Calculated properties

chalcopyrite CdSiAs2, gap: HSE06, wavelength: 589, thickness: 500 | r²SCAN+rVV10 | calculated Kane energy at the minimum direct band gap: 5.02 eV
GeSeS [Pm], gap: HSE06, wavelength: 589, thickness: 500 | r²SCAN+D4 | calculated Kane energy at the minimum direct band gap: 0.18 eV
SrH2 [Fm-3m], gap: HSE06, wavelength: 589, thickness: 500 | r2SCAN meta-GGA | calculated Kane energy at the minimum direct band gap: 2.47 eV
Na3LuSnO5 [C2/m], gap: HSE06, wavelength: 589, thickness: 500 | r2SCAN meta-GGA | calculated Kane energy at the minimum direct band gap: 2.47 eV
Na3PSe2S2 [P21212], gap: G0W0, wavelength: 365, thickness: 500 | r2SCAN meta-GGA | calculated Kane energy at the minimum direct band gap: 0.01 eV
Nb2I5Br3 [P1], gap: HSE06, wavelength: 589, thickness: 500 | r²SCAN+D4 | calculated Kane energy at the minimum direct band gap: 0.00 eV
SrCu2O2 (strontium copper oxide) [I4_1/amd], gap: HSE06, wavelength: 589, thickness: 500 | r2SCAN meta-GGA | calculated Kane energy at the minimum direct band gap: 3.58 eV
Rb2KMoF6 (rubidium potassium molybdenum fluoride) [Fm-3m], gap: HSE06, wavelength: 589, thickness: 500 | r2SCAN meta-GGA | calculated Kane energy at the minimum direct band gap: 0.00 eV
Cu6TaVS8 (copper tantalum vanadium sulfide) [F-43m], gap: HSE06, wavelength: 589, thickness: 500 | r2SCAN meta-GGA | calculated Kane energy at the minimum direct band gap: 0.00 eV
SrZrF6 [Cmme], gap: HSE06, wavelength: 589, thickness: 500 | r2SCAN meta-GGA | calculated Kane energy at the minimum direct band gap: 0.00 eV
BaCu2ThSe4 (barium copper thorium selenide) [C2/m], gap: HSE06, wavelength: 589, thickness: 500 | r²SCAN+rVV10 | calculated Kane energy at the minimum direct band gap: 0.00 eV
MgIn2Se4 (magnesium indium selenide) [C2/m], gap: G0W0, wavelength: 589, thickness: 500 | r²SCAN+rVV10 | calculated Kane energy at the minimum direct band gap: 3.27 eV
Mg4FeH6 [Cmmm], gap: HSE06, wavelength: 589, thickness: 500 | r2SCAN meta-GGA | calculated Kane energy at the minimum direct band gap: 3.39 eV
Fe3VO6 (iron vanadium oxide) [R3], gap: HSE06, wavelength: 589, thickness: 500 | r²SCAN+U | calculated Kane energy at the minimum direct band gap: 0.07 eV
K2Cu2TiSe4 (potassium copper titanium selenide) [P222], gap: HSE06, wavelength: 589, thickness: 500 | r2SCAN meta-GGA | calculated Kane energy at the minimum direct band gap: 0.04 eV
Ba3Ho4O9 [R32], gap: HSE06, wavelength: 589, thickness: 500 | DFT (PBEsol) (remark: 4f levels left out) | calculated Kane energy at the minimum direct band gap: 0.96 eV
Li3CaVN3 (lithium calcium vanadium nitride) [C2/m], gap: HSE06, wavelength: 589, thickness: 500 | r²SCAN+rVV10 | calculated Kane energy at the minimum direct band gap: 0.31 eV
CsNaSnSe3 (cesium sodium tin selenide) [Cmcm], gap: HSE06, wavelength: 589, thickness: 500 | r²SCAN+rVV10 | calculated Kane energy at the minimum direct band gap: 0.00 eV
NaGeCl3 [R-3], gap: G0W0, wavelength: 589, thickness: 500 | r²SCAN+rVV10 | calculated Kane energy at the minimum direct band gap: 1.44 eV
Ba2LuNbO6 [C2/m], gap: HSE06, wavelength: 589, thickness: 500 | r2SCAN meta-GGA | calculated Kane energy at the minimum direct band gap: 0.66 eV
KNaAg2(CO3)2 [Cm], gap: HSE06, wavelength: 589, thickness: 500 | r2SCAN meta-GGA | calculated Kane energy at the minimum direct band gap: 0.55 eV
Ag2PdCl5 (silver palladium chloride) [P-1], gap: HSE06, wavelength: 589, thickness: 500 | r2SCAN meta-GGA | calculated Kane energy at the minimum direct band gap: 2.24 eV
spinel ZnSc2S4, gap: HSE06, wavelength: 589, thickness: 500 | r²SCAN+rVV10 | calculated Kane energy at the minimum direct band gap: 0.38 eV
BiTeI [P3m1], gap: HSE06, wavelength: 589, thickness: 500 | r²SCAN+D4 | calculated Kane energy at the minimum direct band gap: 0.77 eV
GeP2 [Pbam], gap: G0W0, wavelength: 589, thickness: 500 | r2SCAN meta-GGA | calculated Kane energy at the minimum direct band gap: 0.14 eV
RbKO (rubidium potassium oxide) [Pnma], gap: HSE06, wavelength: 589, thickness: 500 | r²SCAN+rVV10 | calculated Kane energy at the minimum direct band gap: 0.00 eV
BaHgSe2 (barium mercury selenide) [Amm2], gap: HSE06, wavelength: 589, thickness: 500 | r²SCAN+rVV10 | calculated Kane energy at the minimum direct band gap: 1.61 eV
CaSO4 [Fmm2], gap: HSE06, wavelength: 589, thickness: 500 | r2SCAN meta-GGA | calculated Kane energy at the minimum direct band gap: 0.01 eV